Simulation summary

LuRuO4 (P21/c) / r2SCAN / calculated band gap E_g: 0.40 eV